Calculations on Pb2Si7C [R3m] with revTPSS yield a mean density of states in a window of roughly ±0.2 eV centred on E_F of 0.137 states/eV per atom. Calculations on shandite-type In2Ni3Se2 (ε_biax = -1% in the (0001) plane) with DFT (PBEsol) yield a mean density of states in a window of roughly ±0.2 eV centred on E_F of 0.522 states/eV per atom, a strain energy of 1.745 meV/atom and a mean in-plane stress (negative in compression) of -1.646 GPa. With DFT (PBEsol), we obtain for GaAlZnNiSc4 [R3m] a mean density of states in a window of roughly ±0.2 eV centred on E_F of 0.628 states/eV per atom. With HSE06 hybrid DFT, we obtain for Sc5SeP4 [R-3m] a mean density of states in a window of roughly ±0.2 eV centred on E_F of 0.179 states/eV per atom.